First-principles data

NO/IrSi(011), Si-terminated, axes b < a < c by r2SCAN+rVV10//rev-vdW-DF2 (remark: the same calculation in rev-vdW-DF2 missed its lab check) -> energy of adsorption (negative = exothermic) -1.49 eV, formation energy relative to NH3(g), H2O(g) and H2(g) 2.97 eV
SF6 adsorbed on bare AlN(10-10), coverage 1.08 per nm², intact by HSE06-D3//r2SCAN+rVV10 (remark: not checked against measurements; at best metastable, as a reacted form is lower in r2SCAN+rVV10) -> adsorption energy, defined as E(adsorbate/surface) − E(surface) − E(free adsorbate) -0.38 eV
NH(ads) on bare monoclinic-phase ZrO2(-111), intact molecule, surface coverage 0.75 nm^-2 by r2SCAN+rVV10 (remark: not checked against measurements) -> adsorption energy, defined as E(adsorbate/surface) − E(surface) − E(free adsorbate) -2.39 eV
Al(pentane-2,4-dionato)Cl2 adsorbate on IrAl(110) with mixed Al/Ir termination, acac: acetylacetonate by RPBE//rev-vdW-DF2 (remark: the same calculation in rev-vdW-DF2 missed its lab check; some starts fell apart, so it may be short-lived) -> energy of adsorption (negative = exothermic) 0.53 eV, ΔE_form, energy zero set by solid Al and CH4, H2O, HCl and H2 gases 2.77 eV
ZrCp2Cl2 adsorbed on hydroxylated α-Al2O3(0001), with 15.3 bridging OH per nm², intact molecule, surface coverage 0.73 nm^-2 by RPBE-D3//r2SCAN+rVV10 (remark: not checked against measurements) -> adsorption energy, defined as E(adsorbate/surface) − E(surface) − E(free adsorbate) -1.04 eV
O2 on Al-terminated RuAl(100) with 16.7 O atoms per nm² preadsorbed, periodic surface cell of 1.07 square nanometres by RPBE//rev-vdW-DF2 (remark: the same calculation in rev-vdW-DF2 missed its lab check on clean surfaces; the surface itself rearranges; the layer rearranges into a lower form than its reference; it may split as it lands; the layer has a lower arrangement that the search missed) -> energy of adsorption (negative = exothermic) -1.37 eV, adsorption energy difference from the bare surface (positive if weaker) 1.51 eV
Ru(EtCp)2 adsorbed on amorphous Si3N4 with 4.3 NH2 and 4.3 NH per nm², coverage 0.86 per nm², intact by HSE06-D3//r2SCAN+rVV10 (remark: not checked against measurements; one small patch, and a learned potential made the glass; the surface is metastable, as it has a lower form) -> adsorption energy, defined as E(adsorbate/surface) − E(surface) − E(free adsorbate) -1.05 eV
InCl3 adsorbed on bare anatase TiO2(101), coverage 0.86 per nm², intact by HSE06-D3//r2SCAN+rVV10 (remark: not checked against measurements; counts from the monomer, though the vapour can be largely dimers) -> adsorption energy, defined as E(adsorbate/surface) − E(surface) − E(free adsorbate) -2.38 eV
AlCl3 adsorbed on Si(100)-(2×1), with one NH2 and one H on each dimer, and every NH2 on the same side of the row, coverage 0.85 per nm², intact by HSE06-D3//r2SCAN+rVV10 (remark: not checked against measurements; counts from the monomer, though the vapour can be largely dimers) -> adsorption energy, defined as E(adsorbate/surface) − E(surface) − E(free adsorbate) -2.24 eV
HI adsorbed on the O-precovered (10.7 nm⁻²), Al/Ni-terminated NiAl(110) surface, periodic surface cell of 0.94 square nanometres by rev-vdW-DF2 (remark: this method missed its lab check on clean surfaces; the surface itself rearranges; an adsorbed state may be short-lived) -> energy of adsorption (negative = exothermic) -0.37 eV
SiF4(ads) on a-HfO2, OH site density 6.7 /nm², intact molecule, surface coverage 0.84 nm^-2 by ωB97M-V//r2SCAN+rVV10 (remark: not checked against measurements; one small patch, and a learned potential made the glass) -> adsorption energy, defined as E(adsorbate/surface) − E(surface) − E(free adsorbate) -1.62 eV
SiMe2(NMe2)2 adsorbed on amorphous SiO2 with 4.1 Si-CH3 per nm², intact molecule, surface coverage 0.69 nm^-2 by HSE06-D3//r2SCAN+rVV10 (remark: not checked against measurements; one small patch, and a learned potential made the glass) -> adsorption energy, defined as E(adsorbate/surface) − E(surface) − E(free adsorbate) -0.75 eV
HF adsorbed on fluorinated bixbyite Y2O3(111) with 3.1 bridging F per nm², intact molecule, surface coverage 0.52 nm^-2 by r2SCAN+rVV10 (remark: not checked against measurements; at best metastable, as a reacted form is lower in r2SCAN+rVV10) -> adsorption energy, defined as E(adsorbate/surface) − E(surface) − E(free adsorbate) -1.13 eV
SiH3CH3 adsorbed on Si-terminated MnP-type RhSi(011) (axes b < a < c) by optB88-vdW//rev-vdW-DF2 (remark: the same calculation in rev-vdW-DF2 missed its lab check) -> energy of adsorption (negative = exothermic) -0.47 eV, formation energy relative to CH4(g), SiH4(g) and H2(g) -0.22 eV
CO* on I-precovered Ru(0001), 4.9 I nm⁻², periodic surface cell of 1.02 square nanometres by RPBE//rev-vdW-DF2 (remark: the same calculation in rev-vdW-DF2 missed its lab check on clean surfaces) -> energy of adsorption (negative = exothermic) -1.43 eV, adsorption energy difference from the bare surface (positive if weaker) 0.22 eV
ethylene glycol adsorbed on bare Cu(111), intact molecule, surface coverage 1.14 nm^-2 by vdW-DF2 (remark: the same calculation in r2SCAN+rVV10 missed its lab check) -> adsorption energy, defined as E(adsorbate/surface) − E(surface) − E(free adsorbate) -0.46 eV